Relaxed structures from a DFT study of these cases:
- an O vacancy with added S near the interface of Al2O3 on GaN(0001)
- an O vacancy near the interface of Al2O3 on GaN(0001)

They can include metastable forms and reference structures, such as a clean host or a free molecule. Learned potentials proposed many of the starting structures, and made any amorphous part.

A periodic cell (Al52Ga75H4N75O78S, charge +1, net moment 1 μB), relaxed in r2SCAN:
285
Lattice="11.4785 0 0 -0.4415 11.47 0 -0.3313 -0.3754 23.6772" pbc="T T T"
N 3.394 0.879 -0.002
N 5.571 3.237 0.002
N 8.711 2.454 0.131
N 2.502 4.01 0.09
N 10.917 4.797 0.12
N 7.827 5.499 0.06
N 0.772 10.093 0.06
N 6.508 0.168 0.241
N 0.31 1.691 0.2
N 4.715 6.273 0.179
N 6.931 8.554 0.154
N 3.865 9.355 0.182
N 1.647 7.064 0.261
N 10.008 7.838 0.32
N 9.125 10.893 0.306
Ga 5.132 1.483 0.696
Ga 2.132 2.202 0.713
Ga 7.327 3.735 0.703
Ga 10.45 3.017 0.773
Ga 4.284 4.469 0.763
Ga 1.191 5.24 0.804
Ga 9.547 6.003 0.819
Ga 6.519 6.751 0.789
Ga 3.442 7.568 0.833
Ga 5.63 9.823 0.829
Ga 2.52 10.624 0.768
Ga 10.94 11.345 0.817
Ga 8.267 0.731 0.869
Ga 0.311 8.357 0.852
Ga 8.648 9.088 0.906
N 5.155 1.437 2.68
N 2.084 2.199 2.681
N 10.474 2.97 2.724
N 7.366 3.726 2.692
N 4.279 4.488 2.725
N 1.195 5.259 2.75
N 6.496 6.783 2.744
N 2.513 10.613 2.724
N 8.257 0.687 2.791
N 9.579 6.011 2.765
N 3.404 7.556 2.768
N 0.323 8.325 2.782
N 8.688 9.086 2.822
N 5.613 9.845 2.765
N 10.927 11.371 2.752
Ga 3.4 0.93 3.349
Ga 5.609 3.213 3.345
Ga 6.476 0.175 3.372
Ga 0.325 1.696 3.364
Ga 8.7 2.482 3.375
Ga 2.519 3.974 3.366
Ga 10.911 4.745 3.394
Ga 7.808 5.496 3.373
Ga 4.729 6.268 3.373
Ga 1.64 7.036 3.406
Ga 10.026 7.797 3.401
Ga 6.923 8.561 3.415
Ga 3.837 9.346 3.386
Ga 0.765 10.105 3.413
Ga 9.151 10.878 3.405
N 6.489 0.163 5.32
N 3.389 0.921 5.307
N 0.318 1.682 5.321
N 8.712 2.462 5.327
N 5.611 3.215 5.307
N 2.511 3.973 5.327
N 10.908 4.739 5.347
N 7.813 5.507 5.324
N 4.725 6.279 5.33
N 3.833 9.336 5.338
N 9.159 10.865 5.348
N 1.631 7.029 5.356
N 10.029 7.795 5.351
N 6.935 8.569 5.356
N 0.753 10.089 5.355
Ga 8.266 0.67 5.945
Ga 5.154 1.43 5.935
Ga 4.281 4.489 5.942
Ga 11.363 -0.096 5.993
Ga 2.073 2.192 5.974
Ga 10.48 2.952 5.979
Ga 7.38 3.727 5.954
Ga 1.19 5.243 5.988
Ga 9.575 6.012 5.975
Ga 6.496 6.78 5.964
Ga 3.396 7.548 5.972
Ga 0.309 8.306 5.995
Ga 8.712 9.079 5.978
Ga 5.603 9.848 5.957
Ga 2.511 10.613 5.975
N -0.098 -0.114 7.949
N 8.279 0.653 7.89
N 5.144 1.42 7.878
N 2.069 2.189 7.936
N 10.495 2.936 7.939
N 7.391 3.723 7.906
N 4.282 4.496 7.899
N 9.563 6.007 7.928
N 6.504 6.793 7.916
N 3.382 7.545 7.937
N 8.725 9.076 7.931
N 5.601 9.848 7.904
N 2.498 10.606 7.927
N 1.177 5.232 7.956
N 0.306 8.29 7.952
Ga 6.503 0.176 8.497
Ga 8.717 2.429 8.529
Ga 5.614 3.199 8.473
Ga 4.74 6.284 8.513
Ga 6.947 8.592 8.524
Ga 3.831 9.347 8.53
Ga 3.387 0.913 8.561
Ga 0.324 1.653 8.619
Ga 2.526 3.967 8.558
Ga 10.869 4.735 8.579
Ga 7.804 5.509 8.576
Ga 1.614 7.013 8.582
Ga 10.021 7.774 8.59
Ga 0.755 10.059 8.616
Ga 9.169 10.866 8.566
N 6.504 0.209 10.424
N 5.625 3.184 10.399
N 3.371 0.902 10.522
N 8.728 2.417 10.463
N 2.574 3.962 10.529
N 10.797 4.736 10.547
N 4.75 6.306 10.476
N 10.006 7.746 10.546
N 6.952 8.642 10.47
N 3.824 9.351 10.486
N 9.203 10.872 10.513
N 0.332 1.619 10.618
N 7.746 5.514 10.558
N 1.609 6.968 10.575
N 0.769 9.989 10.588
Ga 7.378 3.67 11.033
Ga 4.378 4.492 11.008
Ga 3.382 7.555 11.006
Ga 5.606 9.925 11.017
Ga 5.156 1.432 11.053
Ga 10.457 2.91 11.13
Ga 6.481 6.874 11.136
Ga 8.737 9.114 11.092
Ga 8.267 0.645 11.169
Ga 2.098 2.194 11.195
Ga 1.155 5.151 11.17
Ga 2.502 10.594 11.198
Ga 9.482 6.013 11.272
Ga 0.275 8.206 11.261
Ga -0.531 11.266 11.281
H 8.296 0.538 12.703
O 7.359 3.19 12.84
O 4.932 4.454 12.822
O 5.382 10.234 12.846
O 4.978 1.538 12.918
O 6.524 7.522 12.931
O 8.994 9.041 12.943
O 1.828 2.457 13.068
O 10.43 2.98 13.06
O 8.928 6.163 13.122
O -0.265 10.763 13.11
O 2.564 10.858 13.071
O 0.09 7.863 13.154
S 3.757 7.372 13.273
O 2.026 5.149 13.53
Al 0.598 3.79 13.586
Al 5.705 3.02 13.667
Al 8.156 7.696 13.705
Al 4.638 -0.16 13.822
Al 8.796 2.932 13.858
Al 5.516 8.798 13.854
Al 3.765 5.101 13.968
Al 10.546 9.239 14.021
Al 1.021 6.603 14.118
O 2.503 7.676 14.214
Al 1.168 11.12 14.277
O -0.276 5.215 14.385
Al 2.601 2.343 14.661
O 8.694 1.4 14.785
Al 9.521 5.756 14.825
O 3.972 3.451 14.857
O 6.975 8.671 15.011
O 4.406 9.561 15.028
O 5.611 0.555 15.116
O 8.865 4.136 15.102
O 9.57 7.688 15.061
O 3.118 0.725 15.184
O 0.544 0.86 15.204
O 0.733 9.664 15.235
O 9.525 10.344 15.226
Al 10.242 0.608 15.307
O 6.59 3.026 15.258
O 1.185 3.309 15.404
O 4.171 5.8 15.553
Al 7.09 1.256 15.687
O 7.472 6.071 15.913
O 1.199 6.31 15.957
Al 8.082 9.768 15.987
Al 7.415 4.306 16.299
Al 0.189 4.862 16.261
Al 4.56 0.939 16.549
Al 2.842 6.525 16.473
Al 6.787 7.538 16.472
Al 4.298 4.181 16.628
O 10.174 5.816 16.624
O 7.303 11.163 16.624
Al 0.613 2.026 16.727
Al 4.11 9.271 16.688
O 10.347 1.528 16.813
O 2.657 8.243 16.916
Al 1.069 9.166 16.863
Al 9.714 7.487 16.988
O 3.818 2.491 17.213
O 8.156 8.441 17.184
O 6.188 1.516 17.301
O 5.32 8.031 17.349
O 5.895 4.51 17.418
O -0.581 8.752 17.416
O 3.999 10.834 17.514
O 0.091 3.633 17.579
O 3.062 5.168 17.621
O 8.579 3.916 17.731
Al 9.582 2.509 18.035
O 1.586 1.416 18.095
Al 7.157 0.413 18.153
O 1.542 9.89 18.478
O 8.521 1.244 18.78
O 9.638 6.987 18.837
Al 3.312 2.362 18.925
Al 9.014 5.26 18.861
Al 10.357 9.444 18.997
Al 5.025 7.677 19.131
Al 1.582 0.03 19.219
Al 5.825 4.612 19.221
O -0.603 11.123 19.202
O 5.934 10.79 19.286
Al 2.85 5.321 19.43
O 1.546 6.645 19.379
O 3.712 8.832 19.43
O 8.736 10.134 19.354
Al 4.101 10.685 19.417
O 10.594 2.205 19.491
Al 0.315 3.488 19.455
O 2.125 3.627 19.5
O 4.603 6.016 19.466
O 3.398 0.643 19.616
O 10.636 4.887 19.622
Al 1.874 8.451 19.631
Al 9.878 0.545 19.705
O 4.782 3.244 19.709
O 7.469 5.137 19.769
Al -0.286 6.655 19.823
O 6.509 8.091 19.897
Al 7.161 9.672 19.862
O 0.006 8.502 20.02
O 1.553 -0.27 21.134
O 2.966 5.194 21.332
O 3.939 10.624 21.339
O 9.32 0.636 21.423
O 6.699 2.052 21.365
O 0.498 3.596 21.376
O 1.973 8.649 21.442
O 3.401 2.286 21.625
Al 5.211 2.919 21.597
O 8.912 3.847 21.608
O 5.745 4.758 21.578
O 10.746 6.362 21.573
O 7.26 9.74 21.627
Al 3.139 0.476 21.718
Al 7.544 5.114 21.714
O 7.997 6.916 21.726
O 4.807 7.656 21.714
O 10.027 9.282 21.788
Al 0.438 9.614 21.809
Al 8.31 2.128 21.93
Al 2.211 3.639 21.866
Al 10.566 4.531 21.899
Al 6.613 8.07 21.904
Al 4.435 5.904 21.998
Al 3.61 8.997 22.009
Al 9.594 7.547 22.183
Al 8.757 10.488 22.171
H 6.212 -0.223 22.897
H -0.04 1.303 22.856
H 1.313 6.711 22.919

A periodic cell (Al52Ga75H4N75O78S), relaxed in r2SCAN:
285
Lattice="11.4785 0 0 -0.4415 11.47 0 -0.3313 -0.3754 23.6772" pbc="T T T"
N 7.857 5.499 0.04
N 0.791 10.092 0.044
N 8.734 2.459 0.117
N 2.521 4.007 0.072
N 10.946 4.79 0.131
N 6.531 0.174 0.231
N 0.328 1.692 0.189
N 4.748 6.266 0.167
N 6.957 8.559 0.157
N 3.897 9.366 0.187
N 1.677 7.063 0.251
N 10.036 7.838 0.304
N 9.148 10.898 0.29
Ga 5.149 1.486 0.667
Ga 2.151 2.199 0.696
Ga 7.348 3.74 0.676
Ga 4.305 4.468 0.743
Ga 2.539 10.628 0.745
Ga 10.468 3.012 0.771
Ga 1.221 5.242 0.796
Ga 9.569 6.007 0.806
Ga 6.551 6.752 0.773
Ga 3.476 7.572 0.812
Ga 0.337 8.359 0.834
Ga 5.659 9.83 0.824
Ga 10.961 11.342 0.799
Ga 8.29 0.735 0.854
Ga 8.676 9.092 0.888
N 5.173 1.442 2.659
N 2.098 2.201 2.667
N 10.49 2.971 2.721
N 7.384 3.729 2.674
N 4.296 4.488 2.707
N 1.216 5.261 2.74
N 6.519 6.785 2.731
N 2.529 10.621 2.707
N 10.941 11.376 2.739
N 8.275 0.693 2.78
N 9.598 6.014 2.754
N 3.425 7.56 2.751
N 0.341 8.33 2.768
N 8.71 9.093 2.808
N 5.636 9.855 2.76
Ga 3.419 0.937 3.334
Ga 5.628 3.214 3.327
Ga 6.493 0.185 3.362
Ga 0.341 1.697 3.357
Ga 8.714 2.486 3.369
Ga 2.537 3.973 3.351
Ga 10.928 4.748 3.381
Ga 7.827 5.497 3.361
Ga 4.75 6.27 3.351
Ga 1.66 7.042 3.386
Ga 10.042 7.802 3.385
Ga 6.943 8.567 3.4
Ga 3.856 9.355 3.364
Ga 0.782 10.113 3.395
Ga 9.167 10.884 3.396
N 6.501 0.177 5.311
N 3.405 0.932 5.293
N 0.329 1.687 5.315
N 8.722 2.467 5.325
N 5.628 3.218 5.289
N 2.524 3.974 5.31
N 10.918 4.742 5.334
N 7.828 5.509 5.313
N 4.741 6.281 5.306
N 1.641 7.036 5.334
N 10.036 7.8 5.334
N 6.947 8.579 5.341
N 3.847 9.351 5.315
N 0.762 10.103 5.336
N 9.168 10.873 5.342
Ga 5.166 1.442 5.937
Ga 4.298 4.49 5.918
Ga 6.511 6.788 5.947
Ga 3.413 7.559 5.936
Ga 5.617 9.862 5.944
Ga 11.371 -0.09 5.991
Ga 8.274 0.676 5.95
Ga 2.086 2.193 5.968
Ga 10.491 2.956 5.975
Ga 7.388 3.732 5.955
Ga 1.203 5.246 5.967
Ga 9.588 6.017 5.965
Ga 0.316 8.319 5.968
Ga 8.722 9.085 5.971
Ga 2.522 10.625 5.958
N -0.101 -0.106 7.949
N 8.281 0.662 7.899
N 5.15 1.44 7.884
N 2.075 2.187 7.931
N 10.5 2.939 7.937
N 7.392 3.73 7.91
N 4.295 4.495 7.864
N 1.186 5.235 7.93
N 9.574 6.011 7.918
N 6.515 6.803 7.893
N 3.398 7.562 7.885
N 0.301 8.313 7.914
N 8.729 9.08 7.921
N 5.612 9.872 7.889
N 2.5 10.624 7.905
Ga 6.5 0.196 8.518
Ga 8.721 2.439 8.536
Ga 5.613 3.217 8.504
Ga 2.548 3.968 8.527
Ga 4.743 6.286 8.47
Ga 1.623 7.041 8.509
Ga 6.946 8.604 8.518
Ga 3.836 9.365 8.5
Ga 3.4 0.918 8.575
Ga 0.329 1.656 8.626
Ga 10.875 4.738 8.569
Ga 7.811 5.522 8.571
Ga 10.028 7.781 8.583
Ga 0.764 10.07 8.605
Ga 9.167 10.864 8.575
N 5.612 3.225 10.44
N 4.742 6.303 10.4
N 3.82 9.38 10.433
N 6.489 0.248 10.452
N 3.382 0.91 10.536
N 8.731 2.438 10.474
N 2.58 3.967 10.487
N 10.837 4.736 10.545
N 7.761 5.532 10.546
N 1.613 7.013 10.455
N 10.014 7.748 10.537
N 6.934 8.653 10.459
N 9.182 10.86 10.523
N 0.33 1.614 10.632
N 0.773 10 10.573
Ga 7.381 3.699 11.047
Ga 1.195 5.214 10.967
Ga 3.403 7.567 10.951
Ga 5.585 9.945 11.016
Ga 5.143 1.475 11.13
Ga 10.466 2.92 11.131
Ga 4.357 4.541 11.062
Ga 6.445 6.873 11.099
Ga 8.718 9.091 11.113
Ga 8.262 0.656 11.175
Ga 2.108 2.205 11.195
Ga 0.293 8.211 11.236
Ga 2.505 10.595 11.214
Ga 9.498 6.017 11.285
Ga -0.549 11.24 11.286
H 8.301 0.589 12.71
O 1.092 5.042 12.793
O 5.284 10.223 12.825
O 7.366 3.263 12.865
O 4.881 4.642 12.886
O 6.418 7.436 12.883
O 8.928 8.903 12.949
O 4.879 1.716 12.986
O 1.898 2.509 13.033
O 10.435 3.004 13.077
O 8.945 6.095 13.14
S 3.367 7.586 13.141
O 0.106 7.782 13.118
O -0.359 10.625 13.083
O 2.474 10.879 13.099
Al 5.701 3.176 13.701
Al 8.024 7.591 13.713
Al 0.534 3.63 13.777
Al 5.329 8.717 13.781
Al 4.554 -0.211 13.937
Al 8.797 2.89 13.886
Al 0.941 6.402 13.905
Al 10.455 9.094 14.077
Al 4.018 5.577 14.183
Al 1.023 10.953 14.252
Al 2.824 2.408 14.56
O 8.716 1.341 14.784
O -0.254 5.285 14.831
Al 9.383 5.739 14.914
O 2.34 5.84 14.906
O 6.824 8.566 14.925
O 4.067 3.717 14.966
O 4.327 9.625 14.99
O 5.679 0.523 15.089
O 9.569 7.625 15.101
O 0.491 0.662 15.227
O 3.263 0.8 15.181
O 8.973 4.031 15.169
O 0.637 9.446 15.184
O 9.373 10.218 15.224
O 6.633 3.007 15.256
O 1.333 3.088 15.331
Al 10.19 0.458 15.401
O 4.851 6.361 15.534
O 7.522 5.966 15.624
Al 7.129 1.214 15.67
Al 7.896 9.608 15.984
Al 6.365 7.209 16.191
Al 7.476 4.25 16.289
Al 4.621 0.922 16.538
Al 2.62 6.526 16.493
Al 0.662 2.005 16.646
Al -0.032 5.214 16.636
O 7.299 11.099 16.632
Al 4.393 4.091 16.733
O 2.704 8.26 16.742
Al 4.109 9.291 16.662
O 10.377 1.527 16.808
O 0.834 6.75 16.841
Al 0.938 8.794 16.829
O 9.796 5.846 16.949
Al 9.546 7.61 17.058
O 7.908 8.246 17.121
O 6.251 1.513 17.283
O 3.891 2.455 17.256
O 5.977 4.563 17.428
O 5.318 8.139 17.378
O 10.704 8.895 17.416
O 0.144 3.679 17.505
O 3.186 5.201 17.521
O 4.035 10.846 17.518
O 8.543 3.848 17.762
Al 9.568 2.474 18.029
Al 7.186 0.38 18.143
O 1.596 1.399 18.073
O 1.526 9.766 18.415
Al 9.08 5.365 18.714
O 8.549 1.204 18.782
Al 3.306 2.329 18.931
O 9.668 7.19 19.012
Al 1.588 -0.058 19.127
Al 5.06 7.712 19.083
Al 10.313 9.367 19.079
O -0.593 11.07 19.247
Al 5.901 4.652 19.254
O 5.947 10.809 19.308
Al 0.338 3.52 19.387
O 2.157 3.658 19.425
Al 2.926 5.328 19.406
O 8.722 10.141 19.389
Al 4.131 10.682 19.407
O 10.62 2.227 19.463
O 10.711 4.972 19.48
O 4.652 6.04 19.45
O 1.648 6.646 19.471
O 3.74 8.846 19.461
O 3.402 0.61 19.603
Al 9.919 0.538 19.701
O 4.811 3.273 19.688
O 7.559 5.199 19.73
Al 1.928 8.455 19.656
Al -0.221 6.687 19.848
O 6.501 8.099 19.95
Al 7.153 9.675 19.875
O 0.085 8.518 20.084
O 1.586 -0.301 21.112
O 6.735 2.077 21.346
O 0.53 3.636 21.327
O 3.042 5.153 21.319
O 3.982 10.638 21.349
O 9.36 0.652 21.424
O 5.81 4.775 21.523
O 2.026 8.643 21.479
O 3.413 2.281 21.578
Al 5.237 2.929 21.556
O 8.965 3.854 21.592
O 10.775 6.332 21.582
O 7.259 9.76 21.646
Al 3.15 0.463 21.678
Al 7.61 5.137 21.659
O 8.018 6.929 21.739
Al 2.237 3.64 21.848
O 4.83 7.654 21.753
O 10.035 9.277 21.773
Al 0.472 9.596 21.775
Al 8.347 2.138 21.91
Al 10.605 4.527 21.926
Al 6.63 8.078 21.899
Al 4.483 5.905 21.982
Al 3.655 9.008 22.008
Al 8.774 10.493 22.149
Al 9.621 7.543 22.158
H -0.029 1.298 22.845
H 6.236 -0.23 22.887
H 1.342 6.715 22.908
N 5.259 2.867 23.649
N 3.08 0.51 23.654

A periodic cell (Al52Ga75H4N75O78S), relaxed in r2SCAN:
285
Lattice="11.4785 0 0 -0.4415 11.47 0 -0.3313 -0.3754 23.6772" pbc="T T T"
N 7.863 5.505 0.037
N 0.795 10.1 0.035
N 8.737 2.464 0.105
N 2.523 4.008 0.093
N 10.952 4.796 0.121
N 6.538 0.181 0.231
N 0.334 1.697 0.189
N 4.755 6.273 0.159
N 1.685 7.068 0.245
N 6.965 8.563 0.153
N 3.907 9.374 0.193
N 10.05 7.842 0.276
N 9.159 10.899 0.279
Ga 5.158 1.493 0.676
Ga 2.155 2.198 0.708
Ga 7.354 3.746 0.675
Ga 4.314 4.476 0.747
Ga 2.544 10.635 0.747
Ga 8.299 0.739 0.847
Ga 10.47 3.018 0.764
Ga 1.222 5.25 0.8
Ga 9.576 6.016 0.796
Ga 6.557 6.758 0.771
Ga 3.484 7.577 0.81
Ga 0.343 8.366 0.825
Ga 5.671 9.837 0.829
Ga 10.966 11.348 0.798
Ga 8.689 9.092 0.877
N 5.176 1.45 2.664
N 2.101 2.206 2.675
N 10.489 2.978 2.717
N 7.387 3.736 2.675
N 4.3 4.497 2.71
N 1.216 5.27 2.74
N 9.6 6.024 2.745
N 6.522 6.794 2.729
N 3.428 7.569 2.748
N 2.531 10.63 2.708
N 10.942 11.385 2.738
N 8.278 0.7 2.775
N 0.343 8.339 2.76
N 8.714 9.1 2.8
N 5.64 9.864 2.762
Ga 3.423 0.945 3.343
Ga 5.631 3.222 3.333
Ga 6.498 0.195 3.367
Ga 0.341 1.706 3.359
Ga 8.715 2.491 3.373
Ga 2.54 3.982 3.352
Ga 10.926 4.756 3.378
Ga 7.83 5.505 3.359
Ga 4.753 6.279 3.353
Ga 1.661 7.051 3.383
Ga 10.045 7.81 3.381
Ga 6.947 8.576 3.4
Ga 3.86 9.364 3.366
Ga 0.783 10.122 3.393
Ga 9.166 10.892 3.397
N 6.498 0.19 5.316
N 3.408 0.944 5.302
N 0.326 1.699 5.318
N 8.717 2.473 5.332
N 5.626 3.226 5.295
N 2.523 3.983 5.309
N 10.914 4.751 5.328
N 7.827 5.518 5.312
N 4.74 6.292 5.306
N 1.639 7.046 5.329
N 10.032 7.811 5.329
N 6.944 8.593 5.341
N 3.848 9.364 5.317
N 0.761 10.116 5.332
N 9.159 10.887 5.346
Ga 4.296 4.499 5.92
Ga 6.511 6.801 5.945
Ga 3.41 7.571 5.934
Ga 11.366 -0.08 5.989
Ga 8.263 0.685 5.972
Ga 5.168 1.451 5.956
Ga 2.084 2.204 5.973
Ga 10.485 2.967 5.978
Ga 7.384 3.741 5.961
Ga 1.2 5.254 5.96
Ga 9.588 6.027 5.963
Ga 0.313 8.331 5.96
Ga 8.72 9.096 5.973
Ga 5.617 9.879 5.954
Ga 2.52 10.637 5.962
N -0.11 -0.095 7.944
N 8.254 0.671 7.93
N 5.149 1.452 7.908
N 2.07 2.201 7.937
N 10.487 2.953 7.939
N 7.382 3.741 7.916
N 4.29 4.506 7.865
N 1.179 5.241 7.919
N 9.576 6.022 7.915
N 6.513 6.821 7.889
N 3.389 7.578 7.88
N 0.294 8.328 7.902
N 8.724 9.094 7.923
N 5.61 9.896 7.9
N 2.496 10.641 7.908
Ga 8.71 2.452 8.548
Ga 5.603 3.233 8.525
Ga 2.543 3.986 8.531
Ga 4.738 6.3 8.459
Ga 1.608 7.048 8.494
Ga 6.939 8.623 8.523
Ga 3.836 9.381 8.501
Ga 6.475 0.207 8.591
Ga 3.396 0.933 8.587
Ga 0.317 1.668 8.618
Ga 10.875 4.75 8.577
Ga 7.81 5.536 8.562
Ga 10.027 7.794 8.578
Ga 0.758 10.082 8.599
Ga 9.159 10.879 8.579
N 4.734 6.328 10.382
N 1.584 7.017 10.429
N 3.821 9.393 10.427
N 8.715 2.451 10.488
N 5.594 3.254 10.464
N 2.574 3.988 10.491
N 7.766 5.544 10.53
N 10.014 7.762 10.53
N 6.934 8.67 10.459
N 9.173 10.883 10.526
N 6.431 0.259 10.561
N 3.367 0.928 10.552
N 0.308 1.628 10.612
N 10.84 4.747 10.559
N 0.769 10.013 10.564
Ga 3.379 7.579 10.907
Ga 7.371 3.722 11.045
Ga 1.193 5.229 10.996
Ga 10.457 2.932 11.142
Ga 4.342 4.582 11.088
Ga 6.445 6.877 11.077
Ga 8.72 9.107 11.096
Ga 5.573 9.913 11.103
Ga 8.247 0.67 11.194
Ga 5.077 1.544 11.222
Ga 2.079 2.223 11.168
Ga 0.293 8.226 11.237
Ga 2.506 10.598 11.199
Ga 9.498 6.032 11.275
Ga -0.548 11.258 11.283
H 8.317 0.612 12.728
O 1.149 5.039 12.836
O 7.347 3.327 12.874
O 4.877 4.822 12.89
O 6.459 7.388 12.851
O 8.975 8.94 12.928
O 5.255 9.966 12.922
O 4.635 2.091 13.042
O 1.841 2.461 13
O 10.435 3.019 13.083
O 8.964 6.129 13.129
S 3.182 7.604 13.068
O 0.11 7.815 13.138
O -0.3 10.664 13.074
O 2.528 10.849 13.085
Al 5.689 3.381 13.727
Al 8.044 7.639 13.661
Al 0.57 3.604 13.796
Al 8.789 2.908 13.878
Al 0.978 6.43 13.914
Al 5.272 8.377 13.929
Al 10.499 9.14 14.05
Al 4.109 10.889 14.014
Al 3.993 5.722 14.206
Al 1.086 11.092 14.253
Al 2.997 2.392 14.372
O 8.684 1.354 14.765
O -0.255 5.297 14.838
Al 9.368 5.762 14.893
O 6.93 8.597 14.887
O 5.591 0.486 14.973
O 4.113 3.884 14.991
O 2.349 5.984 15.03
O 0.445 0.759 15.144
O 5.059 6.81 15.118
O 9.636 7.64 15.111
O 4.27 9.452 15.087
O 3.151 0.751 15.174
O 6.625 3.009 15.248
O 8.992 4.035 15.17
O 0.721 9.603 15.22
O 9.428 10.235 15.202
O 1.452 3.101 15.318
Al 10.168 0.483 15.363
Al 7.056 1.186 15.589
O 7.524 5.949 15.62
Al 7.956 9.625 15.949
Al 6.491 7.29 16.177
Al 7.488 4.243 16.291
Al 4.547 0.847 16.487
Al 0.686 1.974 16.583
Al -0.187 5.072 16.635
O 7.275 11.093 16.56
Al 2.335 6.461 16.704
O 10.383 1.416 16.831
Al 4.37 4.025 16.772
Al 4.043 9.15 16.76
O 9.692 5.826 16.95
O 2.543 8.206 16.894
Al 0.963 9.151 16.898
Al 9.622 7.613 17.039
O 0.674 6.463 17.15
O 7.961 8.262 17.1
O 6.179 1.444 17.202
O 3.859 2.401 17.226
O 5.954 4.579 17.398
O 5.316 8.036 17.395
O 10.754 8.936 17.43
O -0.005 3.54 17.475
O 3.259 5.221 17.544
O 3.989 10.783 17.488
O 8.525 3.808 17.767
Al 9.618 2.463 17.995
Al 7.179 0.376 18.078
O 1.573 1.399 18.081
O 1.565 9.886 18.476
O 8.53 1.203 18.739
Al 9.068 5.358 18.696
Al 3.278 2.32 18.904
O 9.707 7.226 18.994
Al 5.08 7.687 19.116
Al 10.282 9.321 19.121
Al 1.548 0.002 19.209
Al 5.907 4.652 19.234
O 5.929 10.822 19.264
O -0.613 11.039 19.309
Al 0.32 3.484 19.384
O 2.132 3.664 19.365
O 10.717 4.958 19.433
Al 2.962 5.299 19.443
O 3.76 8.847 19.423
O 8.694 10.139 19.36
Al 4.113 10.692 19.382
O 10.6 2.198 19.492
O 4.676 6.029 19.51
O 1.736 6.65 19.527
O 3.406 0.634 19.611
Al 9.879 0.519 19.677
O 4.786 3.293 19.656
O 7.556 5.211 19.715
Al 1.958 8.463 19.655
Al -0.162 6.666 19.771
Al 7.127 9.707 19.877
O 6.52 8.114 19.955
O 0.132 8.505 20.056
O 1.587 -0.256 21.141
O 6.729 2.09 21.331
O 0.54 3.631 21.319
O 3.061 5.114 21.335
O 3.991 10.644 21.335
O 9.331 0.645 21.408
O 5.823 4.765 21.529
O 10.796 6.324 21.532
O 2.048 8.686 21.474
O 3.419 2.293 21.585
Al 5.234 2.941 21.555
O 8.97 3.86 21.581
O 7.253 9.776 21.646
Al 3.171 0.476 21.687
Al 7.617 5.138 21.657
O 8.03 6.93 21.73
O 4.836 7.663 21.745
O 10.042 9.276 21.724
Al 0.484 9.614 21.766
Al 8.344 2.141 21.894
Al 2.234 3.631 21.886
Al 10.614 4.531 21.915
Al 6.644 8.085 21.897
Al 4.497 5.905 21.97
Al 3.672 9.025 22.021
Al 9.646 7.532 22.123
Al 8.779 10.493 22.139
H -0.016 1.302 22.845
H 6.242 -0.223 22.888
H 1.348 6.715 22.902
N 3.091 0.517 23.659
N 5.264 2.872 23.652
